DFT results

| Compound | Space group | Theory | Remark | Magnetic moment [μB/atom] |
|---|---|---|---|---|
| Cu3Au-type TaIr3 | - | r2SCAN | - | 0.0 |
| Ca3SbBO3 | P63/mmc | r2SCAN | - | 0.0 |
| TmIr4Ga2B | #10 | r2SCAN | 4f moments left out | 0.0 |
| Na2NiFeO4 | #12 | r²SCAN+U | the magnetic order is undecided | 0.8 |
| BiTe2 | C2/m | r²SCAN+rVV10 | - | 0.0 |
| Na2Mn4Cl11 | C2/m | r²SCAN+U | the magnetic order is undecided | 1.1 |
| Ni3Fe2Te2O12 | #146 | r2SCAN | - | 0.4 |
| CsGdPt6Be2 | #191 | r2SCAN | - | 0.7 |
| CaGeN2 | #122 | r2SCAN | - | 0.0 |
| TlInS2 | R-3m | PBE | - | 0.0 |
| LaN | #62 | r²SCAN+rVV10 | - | 0.0 |
| KNaMnI4 | #81 | r2SCAN | - | 0.0 |
| Sc3Ni2ZnAl3 | #189 | r2SCAN | - | 0.0 |
| Li5Co2MnO8 | C2/m | r²SCAN+U | - | 0.0 |
| La5Pb3I | P63/mcm | r²SCAN+rVV10 | - | 0.2 |
| NbTeCl | #62 | HSEsol | - | 0.0 |
| Ir2FeGa | #123 | r2SCAN | - | 1.1 |
| NaAcTcO4 | #39 | r2SCAN | - | 0.0 |
| BeMnSiO4 | I-4 | r²SCAN+U | - | 0.0 |
| Ca(ClO4)2 | #70 | r2SCAN | - | 0.0 |
| BaPb(AsO4)2 | P321 | r2SCAN | - | 0.0 |
| Ni2FeCl6 | #136 | r²SCAN+U | - | 0.0 |
| TaNiOs2 | #12 | r2SCAN | - | 0.0 |
| ordered Cs1.5Na0.5WO4 | #164 | HSE06 | - | 0.0 |